With DFT-PBEsol, we obtain for KLuRuH6 (F-43m) a lowest optical phonon at the zone centre (negative if imaginary) of 92.33 cm⁻¹, a mean electronic relative permittivity of 5.461, a long-wavelength refractive index (mean over directions) of 2.337 and a birefringence (extraordinary less ordinary index) of 0.000. Calculations on stannite-type copper cadmium tin sulfide (under 6 GPa pressure) with DFT (LDA) yield a lowest optical phonon at the zone centre (negative if imaginary) of 46.00 cm⁻¹. Calculations on Mo4TaTiW2 (P4/mmm) with PET-MAD-S 1.6 (machine-learned potential) yield a lowest optical phonon at the zone centre (negative if imaginary) of 112.1 cm⁻¹. With PET-OMAD-S (machine-learned potential), we obtain for As2CdPb (P-4m2) (remark: metallic, and in good metals electrons carry most of the heat; the lattice part leaves out scattering by electrons, so may be too high) a lowest optical phonon at the zone centre (negative if imaginary) of 35.62 cm⁻¹, a mean lattice thermal conductivity at 300 K of 5.456 W/(m K), a lattice thermal conductivity across the c axis at 300 K of 5.767 W/(m K), a lattice thermal conductivity along the c axis at 300 K of 4.833 W/(m K) and a mean lattice thermal conductivity at 300 K with a single isotope of each element of 5.506 W/(m K). Calculations on O6Pd2PtTc (Cmmm) with PET-OMat-S (machine-learned potential) yield a lowest optical phonon at the zone centre (negative if imaginary) of 103.3 cm⁻¹. With DFT-r2SCAN, we obtain for AsBiRh2Ti2 (P-4m2) a lowest optical phonon at the zone centre (negative if imaginary) of 94.19 cm⁻¹. Calculations on Ag3As11 (Cm) with DFT-r2SCAN yield a lowest optical phonon at the zone centre (negative if imaginary) of 37.60 cm⁻¹. Calculations on In5AlAs2Sb4 (P3m1) with DFT-r2SCAN yield a lowest optical phonon at the zone centre (negative if imaginary) of 25.45 cm⁻¹.